Simulation summary

| compound | symmetry | case | method | remark | result |
|---|---|---|---|---|---|
| Ni-Ir-Zn compound NiIr2Zn3 | #65 | - | r2SCAN | - | bulk modulus K 207 GPa |
| cadmium indium chromium chloride (CdIn2CrCl6) | #87 | - | r2SCAN+U+rVV10 | - | DOS effective mass m_d* of the conduction band 1.1 mₑ; electron effective density of states (Nc) at 300 K 2.9e+19 cm⁻³; gap to the next-higher conduction band in the same spin channel 1.24 eV; spin splitting between the conduction band edges 1.05 eV; hole effective mass m_p* 1.5 mₑ; effective hole mass for density of states calculations 1.0 mₑ |
| SmAg2Ge2 | I4/mmm | - | r2SCAN | - | Sm 5d PDOS per atom integrated over occupied states 2.2; centroid of the occupied Sm 5d PDOS (E_F = 0) -2.59 eV; Ag 4d PDOS per atom integrated over occupied states 9.8; centroid of the occupied Ag 4d PDOS (E_F = 0) -5.50 eV; Ge 4s PDOS per atom integrated over occupied states 1.4; centroid of the occupied Ge 4s PDOS (E_F = 0) -9.25 eV |
| barium metasilicate | #2 | - | r2SCAN shifted to the HSE06 gap | - | threshold energy for direct absorption of 1 per micrometer 6.64 eV; theoretical excess of the optical onset over the energy gap 0.70 eV; threshold energy for direct absorption of 10 per micrometer 7.55 eV; direct absorption coefficient at 589 nm 0.00 per μm; theoretical maximum power conversion efficiency of a 0.5 μm thick solar cell from direct absorption 0.0 % |
| N3H10PO2S | #2 | - | r2SCAN+rVV10 | - | VB1–VB2 splitting 0.08 eV |
| Sr-Mg-In compound Sr2MgIn3 | #69 | - | r2SCAN | - | avg. Bader vol. (Sr) 21.6 Å³; avg. Bader vol. (Mg) 13.0 Å³; avg. Bader vol. (In) 41.9 Å³ |
| Ba-Sr-Ca compound Ba10Sr6Ca | #162 | - | r2SCAN | - | mean net atomic charge of Ba from Bader analysis 0.25 e; mean net atomic charge of Sr from Bader analysis -0.28 e; mean net atomic charge of Ca from Bader analysis -0.85 e |
| yttrium copper indium telluride (Y2CuInTe4) | #63 | - | r2SCAN+rVV10 | - | stiffness matrix element C44 11.9 GPa; stiffness matrix element C55 20.8 GPa; stiffness matrix element C66 35.9 GPa |
| Mg-Au-Al compound MgAuAl2 | #63 | - | r2SCAN | - | bulk modulus K 96 GPa |
| copper vanadium sulfide (CuV2S4) | #216 | - | r2SCAN | - | mean net atomic charge of Cu from Bader analysis 0.62 e; mean net atomic charge of V from Bader analysis 1.57 e; mean net atomic charge of S from Bader analysis -0.94 e |
| Sr-Ni-Zn compound Sr2Ni2Zn | #166 | - | r2SCAN+rVV10 | elastically unstable | stiffness matrix element C11 93.4 GPa; stiffness matrix element C12 41.5 GPa; stiffness matrix element C13 4.8 GPa; stiffness matrix element C33 49.8 GPa; stiffness matrix element C44 -12.0 GPa; stiffness matrix element C14 -2.0 GPa |
| Sr2OsO6H | #1 | - | r2SCAN shifted to the HSE06 gap | - | long-wavelength refractive index 2.15; ε_∞ 4.63; refractive index at 589 nm 2.29; birefringence in the long-wavelength limit 0.202; birefringence at a wavelength of 589 nm 0.143; threshold energy for direct absorption of 1 per micrometer 1.70 eV |
| Ag2InAlO4 | P-3m1 | - | r2SCAN | - | hole eff. mass (ab plane) 1.6 mₑ; hole effective mass along c 4.0 mₑ |
| calcium hafnium titanium selenide (CaHf3TiSe8) | #166 | - | HSE06 | - | theoretical energy band gap 0.00 eV |
| GaBO3 | Pnma | - | HSE06 | - | theoretical smallest valence-to-conduction band separation at the same k-point 5.88 eV; theoretical E_g (with SOC) 5.80 eV |
| Ta4NiGe | I422 | - | r2SCAN | - | DOS at the Fermi level 0.47 per eV per atom |
| thallium mercury zinc fluoride (Tl3Hg2ZnF9) | #164 | - | r2SCAN | - | Zn 3d PDOS per atom integrated over occupied states 9.9; occupied Zn 3d band centre relative to the VBM -3.47 eV; F 2p PDOS per atom integrated over occupied states 5.7; occupied F 2p band centre relative to the VBM -2.91 eV |
| Sr10Cu5W2Mo3O30 | P-1 | - | r2SCAN+U | - | E_form -2.42 eV atom⁻¹ |
| HfFeIrSn | F-43m | - | r2SCAN | - | plasma frequency 3.02 eV; Fermi-surface rms average of v_F 4.12 ×10⁵ m/s; resistivity–mean free path product (ρλ) 22.8 ×10⁻¹⁶ Ω m² |
| ZrAgAu2 | Pmmn | - | r2SCAN | - | electric field gradient V_zz at Zr 1.78 ×10²¹ V/m²; EFG asymmetry parameter η at the Zr site 0.32; magnitude of the Zr quadrupole coupling constant 7.58 MHz; highest pure quadrupole resonance frequency of zirconium 2.23 MHz; electric field gradient V_zz at Ag 2.50 ×10²¹ V/m²; EFG asymmetry parameter η at the Ag site 0.36 |
| platinum boride (Pt2B) | #58 | - | r2SCAN | - | DOS at E_F with SOC 0.23 per eV per atom; cohesive energy E_c including the spin-orbit interaction 5.74 eV atom⁻¹ |
| Y-Pd compound Y3Pd | #62 | - | r2SCAN | - | electric field gradient V_zz at Pd 13.0 ×10²¹ V/m²; EFG asymmetry parameter η at the Pd site 0.50; magnitude of the Pd quadrupole coupling constant 208 MHz; highest pure quadrupole resonance frequency of palladium 59.8 MHz |
| silicon phosphide | #164 | - | r2SCAN+rVV10 | - | hole eff. mass (ab plane) 1.8 mₑ; hole effective mass along c 0.18 mₑ |
| rhodium tantalum oxide (RhTaO4) | #65 | - | r2SCAN | - | L* value 57; redness (a*) 0.00; CIELAB b* (+ yellow, − blue) -4; CIELAB chroma C* 4 |
| Pt-Bi compound PtBi4 | #88 | - | r2SCAN+rVV10 | - | resistivity × MFP, worst axis 23.4 ×10⁻¹⁶ Ω m² |
| chromium molybdenum oxide (CrMoO3) | #148 | - | HSE06 | - | largest magnitude of the magnetisation integrated over one Cr-centred atomic sphere 2.45 μB; largest magnitude of the magnetisation integrated over one Mo-centred atomic sphere 1.52 μB |
| Cu4YSrBaO8 | #38 | - | r2SCAN | - | E_form -1.90 eV atom⁻¹ |
| Sc3CSb | #63 | - | r2SCAN | - | mean net atomic charge of Sc from Bader analysis 1.45 e; mean net atomic charge of C from Bader analysis -2.37 e; mean net atomic charge of Sb from Bader analysis -1.83 e |
| cesium lithium lead bromide (CsLiPbBr4) | #11 | - | r2SCAN+rVV10 | - | b-axis electron effective mass 0.69 mₑ; m_e* at 9° from c 4.2 mₑ; electron eff. mass (9° off the (100) normal) 18 mₑ |
| Ca-Pt-Sn compound CaPt2Sn4 | #62 | 119Sn Mössbauer effect | r2SCAN | - | ⟨δ⟩ relative to CaSnO3 or SnO2 2.11 mm/s |
| AlCuSeS | #24 | - | r2SCAN | - | CBM effective mass 0.25 mₑ |
| TiCoRhGa | F-43m | - | r2SCAN | - | unscreened Drude plasma frequency ħω_p 3.03 eV; energy of the lowest plasmon mode 15.68 eV; solar absorptance of an opaque sample 50 %; visible light transmittance of a 10 nm film 19 %; mean imaginary part of the interband dielectric function from 800 to 2500 nm 20 |